Calculated properties

We ran r2SCAN on Cr on a SiGe(110) substrate and found that its specific interfacial energy is 1.17 J/m².
We ran r2SCAN on ScAs on an AlGaAs₂(001) substrate and found that its specific interfacial energy is 0.913 J/m².
When Sn on a GaSb(110) substrate is calculated with r2SCAN, the specific interfacial energy is 0.351 J/m².
When PdSi on a GaSb(001) substrate is calculated with r2SCAN, the specific interfacial energy is 0.527 J/m².
We ran r2SCAN on La on a CdS(0001) substrate and found that its specific interfacial energy is -4.65 J/m².
We ran r2SCAN on Au on Cd2SeTe(001) and found that its specific interfacial energy is 0.606 J/m².
We ran r2SCAN on TiGe₂ on an InAs(110) substrate and found that its specific interfacial energy is 1.04 J/m².
When Sm on an In₂AsP(001) substrate is calculated with r2SCAN, the specific interfacial energy is -3.53 J/m².